Q: What does transition-state theory with Eckart tunneling on ωB97M-V//ωB97X-D3(BJ) give for the gas-phase protolysis WCl3F2 + HF → WCl2F3 + HCl (remark: this method missed its lab check on rates; overstated, as the saddle lies below the reactants; strong spin-orbit coupling is left out)?
A: The log10 of the reaction probability per collision (100 °C, high-pressure limit) is -1.1, the log10 of the reaction probability per collision (200 °C, high-pressure limit) is -1.8, the log10 of the reaction probability per collision (300 °C, high-pressure limit) is -2.2 and the log10 of the reaction probability per collision (400 °C, high-pressure limit) is -2.4.

Task: estimate the transition-state theory with Eckart tunneling on ωB97M-V//ωB97X-D3(BJ) result for the homogeneous gas reaction in which BH(CH3)2 and SiH4 swap ligands to yield BH2CH3 and SiH3CH3 (remark: not checked against measurements).
Answer: log10 of the reaction probability per collision (100 °C, high-pressure limit) -18.7, log10 of the reaction probability per collision (200 °C, high-pressure limit) -15.8, log10 of the reaction probability per collision (300 °C, high-pressure limit) -13.8 and log10 of the reaction probability per collision (400 °C, high-pressure limit) -12.5

Q: What does transition-state theory with Eckart tunneling on ωB97M-V//ωB97X-D3(BJ) give for the gas-phase abstraction W((CH3)3CN)2(N(CH3)2)2 + CH3 → W((CH3)3CN)2(CH3NCH2)(N(CH3)2) + CH4 (remark: not checked against measurements)?
A: The log10 of the reaction probability per collision (100 °C, high-pressure limit) is -8.6, the log10 of the reaction probability per collision (200 °C, high-pressure limit) is -7.9, the log10 of the reaction probability per collision (300 °C, high-pressure limit) is -7.3 and the log10 of the reaction probability per collision (400 °C, high-pressure limit) is -6.9.

Q: What does transition-state theory with Eckart tunneling on ωB97M-V//ωB97X-D3(BJ) give for the gas-phase abstraction Ru(cymene)(chd) + CH3 → Ru(cyclo[CH2CHCHCHCHCH])(cymene) + CH4 (chd: 1,3-cyclohexadiene, cymene: p-cymene) (remark: not checked against measurements)?
A: The log10 of the reaction probability per collision (100 °C, high-pressure limit) is -8.5, the log10 of the reaction probability per collision (200 °C, high-pressure limit) is -7.8, the log10 of the reaction probability per collision (300 °C, high-pressure limit) is -7.2 and the log10 of the reaction probability per collision (400 °C, high-pressure limit) is -6.8.

Q: What does transition-state theory with Eckart tunneling on ωB97M-V//ωB97X-D3(BJ) give for the homogeneous gas reaction in which SiBr4 and Al(C2H5)3 swap ligands to yield SiBr3CH2CH3 and Al(C2H5)2Br (remark: not checked against measurements)?
A: The log10 of the reaction probability per collision (100 °C, high-pressure limit) is -17.3, the log10 of the reaction probability per collision (200 °C, high-pressure limit) is -15.0, the log10 of the reaction probability per collision (300 °C, high-pressure limit) is -13.5 and the log10 of the reaction probability per collision (400 °C, high-pressure limit) is -12.4.

Q: What does transition-state theory with Eckart tunneling on ωB97M-V//ωB97X-D3(BJ) give for the oxidative addition reaction CoH(PF3)3 + NH3 → CoH2(NH2)(PF3)3 in the gas phase (remark: this method missed its lab check on rates; a lower saddle may exist; needs a change of spin, so may be far slower; may be far slower at low pressure; the pair may be trapped as a complex; a path in another spin may be far faster)?
A: The log10 of the reaction probability per collision (100 °C, quintet path, high-pressure limit) is -52.1, the log10 of the reaction probability per collision (200 °C, quintet path, high-pressure limit) is -41.7, the log10 of the reaction probability per collision (300 °C, quintet path, high-pressure limit) is -34.9 and the log10 of the reaction probability per collision (400 °C, quintet path, high-pressure limit) is -30.1.

Q: What does transition-state theory with Eckart tunneling on ωB97M-V//ωB97X-D3(BJ) (ωB97X-V for some structures) give for the homogeneous gas reaction in which ReCl5 and BH3 swap ligands to yield ReHCl4 and BH2Cl (remark: not checked against measurements; overstated, as the saddle lies below the reactants; strong spin-orbit coupling is left out)?
A: The log10 of the reaction probability per collision (100 °C, high-pressure limit) is -2.3, the log10 of the reaction probability per collision (200 °C, high-pressure limit) is -2.4, the log10 of the reaction probability per collision (300 °C, high-pressure limit) is -2.5 and the log10 of the reaction probability per collision (400 °C, high-pressure limit) is -2.5.

Task: estimate the transition-state theory with Eckart tunneling on ωB97M-V//ωB97X-D3(BJ) result for the addition reaction MoO2(acac)2 + N2H4 → MoO(NH2NH)(acac)2(OH) in the gas phase (acac: acetylacetonate) (remark: not checked against measurements; part of the path wasn't followed, so the barrier may be higher; may be far slower at low pressure).
Answer: log10 of the reaction probability per collision (100 °C, high-pressure limit) -21.1, log10 of the reaction probability per collision (200 °C, high-pressure limit) -18.1, log10 of the reaction probability per collision (300 °C, high-pressure limit) -16.0 and log10 of the reaction probability per collision (400 °C, high-pressure limit) -14.5